Task: estimate the PBE+D3 result for wurtzite indium antimonide in No. 186 (+2.4% strain along the [11̄00] axis, no transverse cell relaxation).
Answer: lowest zone-centre optic mode frequency (negative when imaginary) 23.68 cm-1

Q: What does HSE06 give for ScGe₂SbSe₅ in No. 156 (+3% [11̄00] uniaxial strain)?
A: The computed smallest direct gap is 1.002 eV.

Task: estimate the PBEsol result for K₂MoCl₃Br₃ in No. 160.
Answer: DOS within ~0.2 eV of EF 0.619 states/eV per atom, spin polarization near EF 100 % and maximum site-projected spin moment 1.597 Bohr magnetons

Experiment gives MgCl2 (R-3m) a band gap of 9.2 eV.
Q: What does GW (G₀W₀@PBE) give for beta-magnesium chloride in No. 164?
A: The computed smallest direct gap is 8.114 eV.

Q: What does PBEsol give for CoNi₃GeSi₃ in No. 6 (at 6 GPa)?
A: The DOS within ~0.2 eV of EF is 0.264 states/eV per atom.

Q: What does SCAN give for BaCaSn2O6 in P4mm (remark: doubtful)?
A: The hole effective mass (harmonic mean over directions) is 1.545 mₑ.

Q: What does PBE give for sodium alanate (NaAlH₄) in No. 88 (-4.5% biaxial strain parallel to (001))?
A: The out-of-plane strain ε⊥ for the (001) orientation is 3.353 %.

Task: estimate the LDA result for ordered Hf₀.₅Zr₀.₅O₂ in No. 50.
Answer: computed smallest direct gap 4.226 eV

Q: What does PBE give for KLaMn2O6 in P4/mmm (no spin)?
A: The DOS within ~0.2 eV of EF is 0.747 states/eV per atom.

Q: What does MACE-MPA-0 (machine-learned potential) give for VCo₂Al in No. 225?
A: The longitudinal wave velocity of the polycrystalline aggregate is 6.225 km s⁻¹, the isotropic aggregate VS is 2.697 km s⁻¹ and the Debye temperature from elastic constants is 397.7 K.

Q: What does r2SCAN give for B-tantalum pentoxide in No. 15 (+2.4% biaxial strain parallel to (001)) (remark: doubtful)?
A: The E(ε) − E(0) is 11.57 meV atom⁻¹.

Q: What does HSE06 give for Mg₃BiPAs₂ in No. 187 (at 1 GPa)?
A: The computed bandgap is 0.0 eV.

Q: What does SevenNet-l3i5 (machine-learned potential) give for ordered Ge₀.₇₅Sn₀.₂₅ in No. 164 (-1.6% biaxial strain parallel to (0001))?
A: The lowest zone-centre optic mode frequency (negative when imaginary) is 33.15 cm-1.

Q: What does PBE give for LaAsTe3 in P21/m (+1.5% uniaxial strain along [100])?
A: The maximum first-shell bond length around arsenic is 2.666 angstrom and the average strain perpendicular to the loading direction is -0.290 %.

Task: estimate the PBE result for ordered MgS₀.₅Te₀.₅ in No. 187.
Answer: computed bandgap 1.0 eV

Q: What does optB88-vdW give for ZrSn3S8 in C2/m?
A: The enthalpy of formation is -0.8 eV/atom.

Task: estimate the PBE result for ordered CuS₀.₅Se₀.₅ in No. 156.
Answer: crystal density 5.143 g/cm³, mean nearest-neighbour distance 2.292 angstrom, a-axis lattice constant 3.729 angstrom, length of lattice vector c 12.77 angstrom and ⟨dNN⟩ (Cu site, 4-fold coordination) 2.325 angstrom

Q: What does SevenNet-0 (machine-learned potential) give for ZrVGe₄ in No. 22 (remark: without LO-TO splitting)?
A: The highest Γ-point phonon frequency is 232 cm-1.

Task: estimate the PBEsol result for VWO₅ in No. 31.
Answer: enthalpy of formation -2.2 eV/atom

Q: What does MACE-MPA-0 (machine-learned potential) give for Sr2HfTiO6 in I4/m?
A: The volume is 13 Å³ per atom.

Task: estimate the RPBE result for Ni2GeSi in Pmc21 (+6.75% shear strain between [010] and [001]).
Answer: DOS within ~0.2 eV of EF 0.325 states/eV per atom, E(ε) − E(0) 19.94 meV atom⁻¹ and τ 7.005 GPa

Task: estimate the PBEsol result for a sheet of CdBr2 (+1.5% biaxial strain in its plane).
Answer: lowest zone-centre optic mode frequency (negative when imaginary) 74.69 cm-1

Q: What does MACE-MPA-0 (machine-learned potential) give for MgCuO₂ in No. 156?
A: The volume is 12 Å³ per atom.

Task: estimate the PBE result for TiAlC2 in P4/mmm.
Answer: B0 214 GPa

Task: estimate the PBE result for CuNi2TeO6 in R3.
Answer: volume 11 Å³ per atom

Q: What does MACE-MPA-0 (machine-learned potential) give for KLaHfTiO₆ in No. 25 (-1.2% biaxial strain parallel to (100))?
A: The E(ε) − E(0) is 3.315 meV atom⁻¹ and the mean in-plane stress (negative in compression) is -3.453 GPa.

Q: What does WC give for ordered SnS₀.₂₅Se₀.₅Te₀.₂₅ in No. 25?
A: The lowest zone-centre optic mode frequency (negative when imaginary) is -61.66 cm-1.

When unstrained Sb2Se3 (Pnma) is measured, the electron mass is 2.2 m_e.
Task: estimate the LDA result for antimony selenide (Sb₂Se₃) in No. 62 (-2% biaxial strain parallel to (100)) (remark: doubtful).
Answer: electron band mass 0.27 mₑ

Task: estimate the PBEsol result for ordered Ba₀.₅Ca₀.₅CdSi in No. 25.
Answer: DOS within ~0.2 eV of EF 0.418 states/eV per atom

Task: estimate the PBEsol result for La₃FeAl₂O₉ in No. 65.
Answer: net magnetization 0.1 μ_B/atom

Q: What does PBEsol give for LiTaF₃ in No. 148 (same cell size and shape as LiVF₃)?
A: The mean nearest-neighbour distance is 1.907 angstrom and the ⟨dNN⟩ (Ta site, 6-fold coordination) is 2.173 angstrom.

Task: estimate the PBEsol result for ordered Ge₀.₇₅Si₀.₂₅O₂ in No. 12 (+2.25% [100] uniaxial strain).
Answer: a-axis lattice constant 8.921 angstrom, cell parameter along the b axis 5.650 angstrom, length of lattice vector c 4.334 angstrom, crystal density 5.686 g/cm³, mean nearest-neighbour distance 1.830 angstrom and shortest O–X distance (X in the first shell) 1.785 angstrom